Calculated properties

hexagonal ZrB2 (space group #191), vacancy-assisted Au migration, on Zr's site, paired with a vacancy of Zr by optB86b-vdW on r2SCAN geometries (remark: not checked against measurements; activation energies built on it missed their lab check) -> migration barrier (within the (001) plane) 4.73 eV, upper bound on the migration barrier (in all three dimensions) 8.21 eV, top of the highest hop in which the guest moves (above the lowest guest-vacancy pair) 4.73 eV
initially bare hexagonal La2O3(0001) surface with 2 Cl in place of each of 1.7 O per nm², reaction O(surface) + Cl2(g) → 2 Cl(surface) + 1/2 O2(g), 1.20 nm² cell by RPBE//r2SCAN+rVV10 (remark: not checked against measurements) -> mean reaction energy (from zero up to this coverage) -1.25 eV
monoclinic HfO2 (space group #14), W-Zr pair (WHf–ZrHf), charge +1, spin 1/2, about C1 symmetry, nucleus: Hf with 7 O at 2.04 to 2.23 Å, 3.42 Å from the atom with the most spin by r2SCAN on HSE06 geometries (remark: hardly checked against measurements for such a metal; the isotropic part lacks core polarization) -> isotropic ¹⁷⁷Hf hyperfine coupling a 27.2 MHz, axial ¹⁷⁷Hf hyperfine coupling b (A∥ = a + 2b) 0.93 MHz
amorphous In2O3, reaction In-O + NH3 → In-NH2 + H-O of one molecule with one In-O bond, at one 2.15 Å bond picked for a low product, with the attacked In bonded to 6 O, and the leaving O to 4 In at angles of 95°, 103° and 124° to the bond by transition-state theory on r2SCAN+rVV10 (remark: not checked against measurements; a learned potential made the glass; other bonds change too; the search is unsure in glasses with a metal; leaves out any barrier to the bond's final parting; no tunnelling or back reaction) -> log10 of the rate constant in s⁻¹ (once the molecule is beside the bond, 400 °C) 7.4, log10 of the rate per bond in s⁻¹ (in equilibrium with the gas at 1 bar, 400 °C) -8.4, log10 of the rate constant in s⁻¹ (once the molecule is beside the bond, 900 °C) 9.9, log10 of the rate per bond in s⁻¹ (in equilibrium with the gas at 1 bar, 900 °C) -2.9
amorphous Ga-Zn-O with Ga:Zn = 1:5, O atom (bonded to 1 Ga and 2 Zn; 3.69 Å from the defect) at interstitial H (charge +1; as a hydroxyl; nearest metals Zn at 2.4 Å, Zn at 2.5 Å, Zn at 2.6 Å, Zn at 2.6 Å and Ga at 2.8 Å) by HSE06 on r2SCAN geometries (remark: such values missed their lab check; a learned potential made the glass) -> quadrupole coupling C_Q of ¹⁷O 5.07 MHz
(-111)-oriented monoclinic ZrO2 after surface hydroxylation (4.5 × 10¹⁴ OH/cm² in bridging sites), N atom (bonded to N) of intact adsorbed N2O, coverage 0.75 per nm² by PBEsol ΔSCF on r2SCAN+rVV10 geometries (remark: its lab check passed, but had no case like this; less sure, as electrons probably drifted into a level that the hole pulls down) -> core-level N 1s binding energy (from the vacuum level of the adsorbate-free surface, calibrated to one measured line) 406.77 eV
zinc blende GaAs, Se-vacancy pair (SeAs–VGa), charge -1, spin 1/2, about Cs symmetry, nucleus: Ga with 4 As at 2.43 to 2.47 Å, 2.43 Å from the atom with the most spin, mean of 2 alike by DD-PBE0 on HSE06 geometries (remark: probably depends on the cell's size; the isotropic part lacks core polarization) -> isotropic ⁶⁹Ga hyperfine coupling a -22.5 MHz, axial ⁶⁹Ga hyperfine coupling b (A∥ = a + 2b) 1.87 MHz
Ge(100)-(2×1) surface made up of H–Ge–Ge–OH dimers with all OH groups on one side of the row, band of the Ge-O stretch of OH bonded to Ge (3 modes per cell) at the reacting site after the step O-H* + SiMe3(NMe2) → O-SiMe3* + HNMe2, 1.3 nm² cell by rev-vdW-DF2 (remark: the product may have lower forms) -> harmonic wavenumber (intensity-weighted mean) 613 cm-1